First-principles data

We ran PET-MAD-S 1.6+D3(BJ) (machine-learned potential) on Mg3ZnO4 (space group Pm-3m) and found that its energy relative to the composition-weighted average of MgO and ZnO in their Fm-3m forms is -2.157 meV atom⁻¹.